DFT results

[TASK on r²SCAN geometries] Mn-substituted β-Ga2O3 (C2/m, Mn on Ga sites, Mn/(Mn+Ga) = 4.17 at.%, 1.6×10²¹ cm⁻³), periodic neutral impurity centers of C1h symmetry, 6 O in the first coordination shell, pristine r2SCAN lattice vectors, non-SOC calculation (remark: not checked against measurements; another form is close in energy, and other methods may prefer it): calculated mean energy of the third-lowest majority-spin impurity band in the gap above the valence band edge = 2.44 eV, calculated bottom of the third-lowest majority-spin impurity band in the gap (above the valence band edge) = 2.37 eV, calculated top of the third-lowest majority-spin impurity band in the gap (above the valence band edge) = 2.50 eV, f_occ of the third-lowest majority-spin impurity band in the gap = 0.0 %, share on Mn of the third-lowest majority-spin impurity band in the gap = 61 %, share on Mn's neighbors of the third-lowest majority-spin impurity band in the gap = 31 %
[hybrid DFT (HSE06)] cubic MgZn7Se8 in F-43m, Zr_Zn center, alloy with ordered site occupancy, 4b crystallographic site with 4 adjacent selenium atoms, 2.47 Å away on average (remark: less sure for a partly filled d or f shell; the host's gap may be too narrow): trap level Et − Ev (2+/+) = 1.32 eV, trap depth Ec − Et (2+/+) = 1.18 eV, trap level Et − Ev (+/0) = 2.27 eV, donor ionization energy (+/0) = 0.23 eV
[r²SCAN with semicore states] amorphous ternary oxide containing indium and gallium in a mole ratio of 1 to 1, O atom (bonded to 3 In and 1 Ga at 1.86 to 2.35 Å), sample 8, generated by quenching, no defect introduced (remark: such values missed their lab check; a learned potential made the glass; the sign means little, as η is near 1): ¹⁷O quadrupole coupling constant (C_Q) = 2.03 MHz
[DFT (PBEsol)] cubic tantalum metal in Im-3m, random distribution of Zr on the Ta sublattice, defect-to-lattice-site ratio 12.0:100: minimum interatomic distance r_min for Zr-Zr pairs = 2.89 angstrom, shortest Zr–Ta distance = 2.78 angstrom, minimum interatomic distance r_min for Ta-Ta pairs = 2.69 angstrom
[HISS] near-interfacial H_i defect in the a-HfO2/single-layer WS2 heterostructure, 6.0 Å into the amorphous HfO2 from interface 1, bonded to 1 O at charge +1, bonded to 2 Hf at charge -1, Fermi level at the VBM of monolayer WS2, against H2 molecules (remark: one site in one model; not converged with the cell's size; its depth differs with its charge; not checked against measurements): ΔEf, charge state +1 = -2.35 eV
[r²SCAN with semicore states] amorphous In-Ga-Zn oxide (In:Ga:Zn = 3:2:1), O atom (bonded to 3 In at 2.00 to 2.14 Å), defect-free, quenched sample 6 (remark: such values missed their lab check; a learned potential made the glass): ¹⁷O quadrupole coupling constant (C_Q) = 3.54 MHz
[harmonic transition-state theory on rev-vdW-DF2] conversion of surface-bound (CH3)2NNH2 to surface-bound CH3N(CH2)NH2 and one H adatom on Rh(111) with acac preadsorbed at an areal density of 1.9 nm⁻², 1.57 nm² cell, acac: acetylacetonate (remark: this method missed its lab check on clean surfaces' barriers; the barrier may be too high, as the path starts above the reactants' lowest state; any barrier to entering the layer is left out; may be too fast, as any rise to the separated fragments isn't counted): log10 of the reactive sticking coefficient at 300 °C, neglecting site blocking by the layer = 0.0
[DFT (PBEsol)] OH-terminated α-cristobalite SiO2(101) with 4.9 single Si-OH groups per nm², band of the Si-O stretch of O bonded to Mo and Si (one mode per cell) at the reacting site after the step O-MoOCl3* + H2O → O-MoOCl2(OH)* + HCl (earlier: MoOCl4 binds at O-H and loses Cl as HCl), slab model with a cell area of 1.6 nm² (remark: not checked against measurements; the product may have lower forms): integrated IR absorption intensity per cell, polarised along the surface normal = 240 km/mol
[DFT (r2SCAN)] amorphous ternary oxide containing gallium and zinc in a mole ratio of 2 to 1, Zn atom (bonded to 5 O; to 3 O without the defect; 2.54 Å from the defect) at an O vacancy (charge +2; the missing O was bonded to 2 Ga and 1 Zn; nearest metals Ga at 1.9 Å, Ga at 2.2 Å, Zn at 2.5 Å, Ga at 3.4 Å and Ga at 3.5 Å) (remark: not checked against measurements; a learned potential made the glass; without the cell's charged background, about 0.2 eV higher per unit of positive charge; with the core hole its sign may differ): ΔEB(Zn 1s, initial state) with respect to the pristine-film Zn average = 0.39 eV, Zn 1s binding energy shift in the initial-state approximation, relative to the same atom without the defect = 0.05 eV
[HSE06 on r²SCAN geometries] In-Ga-Zn oxide (amorphous, 1:4:1 metal atomic ratio), O atom (bonded to 1 In, 1 Ga and 1 Zn; 3.45 Å from the defect) at interstitial H (charge +1; as a hydroxyl; nearest metals Ga at 2.4 Å, Ga at 2.4 Å, Ga at 2.7 Å, In at 3.1 Å and Ga at 3.1 Å) (remark: such values missed their lab check; a learned potential made the glass): ¹⁷O quadrupole coupling constant (C_Q) = 5.16 MHz
[HSE06-D3//r²SCAN+rVV10] ZrCl4 on the fluorinated α-Al2O3 (1-102) face with 8.2 on-top F and 8.2 bridging F per square nanometre, adsorbed as the whole molecule, 0.82 per square nanometre (remark: not checked against measurements; partly dissociated, with a bond stretched by over 18%; the surface is metastable, as it has a lower form; a bond of the surface opens): ΔE_ads (negative means binding) = -1.94 eV
[ωB97X-D3(BJ)] gas-phase protolysis RuCp2 + CH3CH2OH → Ru(CH3CH2O)Cp + CpH: reaction entropy change ΔS at 298 K and a pressure of 1 bar = 46.0 J/(mol K), ΔZPVE from reactants to products = -4.7 kJ mol⁻¹
[r²SCAN+rVV10] H-terminated Ge(111) (one H per surface Ge atom), etch step (*Ge)GeBr3 + H2O(g) → *GeH + GeBr3(OH)(g) (H2O breaking the last Ge-Ge back bond), lateral cell size: 1.25 nm² (remark: not checked against measurements): E_ads of the reactant (negative if bound) = -0.28 eV, ΔE (separated reactants → separated products) = 0.76 eV, ΔE (separated reactants → adsorbed products) = 0.41 eV, desorption energy of the gas-phase product = 0.35 eV
[HISS] HZO in Pc, C_O center, at an O site coordinated by 2 Hf and 2 Zr (mean distance 2.19 Å), magnetic moment 0 μB in charge state +2 and 1 μB in charge state +1, metastable configuration in charge state +2 (remark: one charge is never the lowest (negative U); the host also self-traps holes; such values missed their lab check): vertical optical emission energy, defect to valence band, charge +1 before capture = 1.81 eV, E_abs for hole photoemission to the valence band from q = +2 (vertical) = 4.78 eV
[r²SCAN with HSE06 band edges] tetragonal zirconium orthosilicate in I4_1/amd, C_O center, growth conditions chosen to minimise the dopant's formation energy, chemical potentials of 0 eV (C) and -4.36 eV (O) referenced to the elements (remark: an unsure finite-size correction; not checked against measurements): defect formation energy at the valence band maximum (q = +6) = -8.68 eV, defect formation energy at the valence band maximum (q = +4) = -6.34 eV
[B2GP-PLYP-D3(BJ)//ωB97X-D3(BJ)] electron-impact appearance of py⁺ from gaseous ScCl3(py), with neutral ScCl3 and 2 e⁻ as co-products, py: pyridine (remark: not checked against measurements): thermochemical threshold at 0 K = 10.98 eV
[DFT (r2SCAN)] amorphous ternary oxide containing indium and gallium in a mole ratio of 1 to 2, O atom (bonded to 3 Ga; 3.00 Å from the defect) at an O vacancy holding one H (charge +1; as H on metal; the missing O was bonded to 1 In and 2 Ga; nearest metals Ga at 1.9 Å, In at 2.3 Å, Ga at 2.5 Å, Ga at 2.8 Å and Ga at 3.5 Å) (remark: such values missed their lab check; a learned potential made the glass): ¹⁷O quadrupole coupling constant (C_Q) = 5.81 MHz, ηQ = 0.20
[r²SCAN+rVV10] hydroxylated (-111) face of monoclinic-phase ZrO2 bearing 4.5 bridging OH groups per square nanometer, C atom (bonded to H and 2 N; C-N 1.33 to 1.35 Å) of intact adsorbed 1,2,4-triazole, adsorption density 0.75 nm⁻²: length of the C–H bond = 1.08 angstrom, height relative to the topmost heavy atom of the surface before adsorption = 1.8 angstrom
[LDA on r²SCAN+rVV10 geometries] a shorted capacitor of wurtzite Al0.67Sc0.33N (0001) between Mo(110) electrodes, 8 cation planes thick, ordered alloy with zigzag chains of the rarer cation, bcc Mo strained to fit the film, abrupt single-domain model, with 1/3 H added for each outermost cation at its top interface (remark: not checked against measurements; such voltages were far off in lab checks, mostly with the wrong sign): built-in voltage (ΦBn,top − ΦBn,bottom)/q at D = 0 = -0.01 V
[PBEsol + non-self-consistent spin-orbit coupling on rescaled r²SCAN geometries] tetragonal Al3Hf in I4/mmm, isolated 1.88 nm thick (112) slab, D0_22, 8 atomic layers thick, T = 300 K, transport along [1-10] (remark: not checked against measurements): width-normalized ballistic conductance = 6.65 G₀/nm, ballistic conductance per unit area = 0.275 ×10¹⁵ S/m², bulk-normalized ballistic conductance per area = 0.602, (σ/τ)/(σ/τ)_bulk at equal constant τ = 0.364
[DFT (r2SCAN)] Ga-doped antipolar orthorhombic Pbca ZrO2 with 12.5% Ga on the cation sites and 3.12% charge-compensating O vacancies on the O sites, epitaxial constraint: polar phase (111), biaxial strain +2%, orientation of lowest energy for this phase, 1 SQS, Zr28Ga4O62 (remark: not checked against measurements): shortest edge length of the pseudo-cubic unit cell = 5.076 angstrom, middle pseudocubic lattice parameter = 5.134 angstrom, largest pseudocubic lattice parameter = 5.275 angstrom
[r²SCAN on HSE06 geometries] rutile titania, Vac_O center, charge 0, spin 1, about C1 symmetry, nucleus: O with 3 Ti at 1.88 to 1.98 Å, 8.35 Å from the atom with the most spin (remark: in a test radical the isotropic part was over 25% off the all-electron value): ¹⁷O Fermi contact term = 2.26 MHz, ¹⁷O dipolar hyperfine coupling T (A∥ = a_iso + 2T) = -1.25 MHz
[DFT (PBEsol)] Ti at the Σ13 (510)[001] symmetric tilt grain boundary in fcc Al, 0.82 solute atoms per nm² (remark: the same calculation in r2SCAN missed its lab check): solute segregation energy from its most stable site in bulk Al to the most favourable segregation site (negative for exothermic segregation) = -0.13 eV
[DD-r²SCAN] wurtzite aluminum nitride, Be_Al–Be_Al, minimum-energy configuration at every charge state (remark: the pair may not be bound; its two charges lie on unlike sites or axes; not checked against measurements): trap level Et − Ev (-/2-) = 2.43 eV, rate of change with pressure of ET − EV for the (-1/-2) level = -8 meV/GPa, pressure derivative of the (-1/-2) level depth below the conduction-band minimum = 52 meV/GPa